Calculations on gallium replacing silicon in wadsleyite-type zinc silicate (1 out of 4) with HSE06 yield a calculated highest occupied to lowest unoccupied eigenvalue gap of 0.000 eV.
Calculations on Cu$_6$NiPt (#12) with SOGGA (remark: doubtful: it includes the strain energy of another functional's geometry) yield a formation energy of -0.04 eV per atom.
With r²SCAN, we obtain for Ta2Mo3 (R-3m) a formation energy of -0.19 eV per atom.
With optB86b-vdW, we obtain for scandium replacing nickel in B2 nickel monoaluminide (1 out of 16) (remark: doubtful: it includes the strain energy of another functional's geometry) a substitutional energy of 2.26 eV.
Calculations on GaIn$_2$BiS$_6$ (010) (#11) (slab thickness = 5.7 Å) with r²SCAN yield a calculated band gap E$_g$ of 1.84 eV.
Calculations on Ag2Al6As3PTe4 (Fmm2) with HSE06 yield a formation energy of -0.54 eV per atom.
Calculations on Zn$_2$Hg$_2$CdSe$_5$ (100) (#44) (slab thickness = 6.2 Å) with HISS yield a calculated minimum direct energy gap of 1.976 eV.
With vdW-DF2, we obtain for a neutral V vacancy in TiVO4 (Pnc2) (24-atom cell) a mean density of states in a window of roughly ±0.4 eV centred on E$_F$ of 0.251 states/eV per atom, an electron spin polarization in an energy window around E$_F$ of -27.21 %, a total spin magnetic moment of the cell of 1 Bohr magnetons and a maximum spin magnetic moment on a single atom of 0.302 Bohr magnetons.
With LDA, we obtain for an atomically thin sheet of CuS$_2$C$_2$O$_6$F$_6$ (#2) (2 ML) a magnetic moment of 0.00 μ_B/atom.
Calculations on ruthenium replacing cobalt in Al$_5$Co$_2$Ti (#139) (1 out of 8) with r²SCAN yield a substitutional energy of -0.20 eV.
Calculations on Sn$_2$Ir$_2$Ba (100) (#129) (slab thickness = 4.5 Å) with r²SCAN yield a specific surface energy of 0.78 J/m^2.
Calculations on a neutral missing hafnium atom in GaCuHfSc (#216) (32-atom supercell) with HSE06 yield a mean density of states in a window of roughly ±0.4 eV centred on E$_F$ of 0.470 states/eV per atom, an electron spin polarization in an energy window around E$_F$ of -8.95 %, a total spin magnetic moment of the cell of 1.47 Bohr magnetons and a maximum spin magnetic moment on a single atom of 0.328 Bohr magnetons.
With GGA-PBEsol, we obtain for Ta3NbB4 (Pm-3m) a formation energy of -0.66 eV per atom.
With HSE06, we obtain for tantalum replacing germanium in beta-molybdenum digermanide (#139) (1 out of 18) a mean density of states in a window of roughly ±0.4 eV centred on E$_F$ of 0.193 states/eV per atom.
With GGA-PBEsol, we obtain for a neutral missing palladium atom (10-fold site) in Bi$_2$Pd$_4$Ca$_3$ (#12) (36-atom supercell) a mean density of states in a window of roughly ±0.4 eV centred on E$_F$ of 0.384 states/eV per atom.
With GGA-PBEsol, we obtain for a neutral missing oxygen atom in Sn$_2$La$_4$O (#11) (28-atom supercell, referenced to the pure elements) a defect formation enthalpy ΔH$_f$ of 5.87 eV.
Calculations on In substituting for Zn (site 3 of 3) in Sr2Pd4Zn5 (Fmmm) (1 in 15) with r²SCAN+rVV10 yield a substitutional energy of 0.08 eV.
Calculations on a neutral missing silicon atom in Co$_2$MnSi (#123) (32-atom supercell) with GGA-PBEsol (remark: doubtful: the average over energy may be far from the value at the Fermi level itself, and can even change the other way) yield an electron spin polarization in an energy window around E$_F$ of 64.12 %.
With HSE06+D3(BJ), we obtain for a sheet of MnTa2S6 (C2/m) (1 layer) a mean density of states in a window of roughly ±0.2 eV centred on E$_F$ of 0.121 states/eV per atom, an electron spin polarization in an energy window around E$_F$ of -91.59 % and a maximum spin magnetic moment on a single atom of 2.125 Bohr magnetons.
Calculations on the (10-10) surface of Mg2Co3Ga (P63/mmc) (8.4 Å film) with r²SCAN yield a mean density of states in a window of roughly ±0.2 eV centred on E$_F$ of 0.544 states/eV per atom, an electron spin polarization in an energy window around E$_F$ of -19.10 % and a maximum spin magnetic moment on a single atom of 1.726 Bohr magnetons.
Calculations on LiSb$_3$O$_4$Cl$_2$ (110) (#38) (slab thickness = 3.7 Å) with r²SCAN+rVV10 yield a conduction band minimum below the vacuum level of 2.48 eV.
Calculations on Al$_3$Mo$_2$V$_2$ (0001) (#166) (slab thickness = 18.4 Å) with SCAN+rVV10 yield a mean density of states in a window of roughly ±0.2 eV centred on E$_F$ of 0.762 states/eV per atom.
With PET-OMat-S (machine-learned potential), we obtain for ordered PdSe$_{1.75}$S$_{0.25}$ (#156) (remark: doubtful: it includes the strain energy of another functional's geometry) a formation energy referenced to the P$\bar{3}$m1 phases of PdSe$_2$ and PdS$_2$ of 2.611 meV per atom.
With PET-MAD-S 1.6 (machine-learned potential), we obtain for a neutral missing vanadium atom (site 1 of 4) in RuV$_{15}$ (#221) (Ru-rich limit, 32-atom supercell) a defect formation enthalpy ΔH$_f$ of 3.27 eV.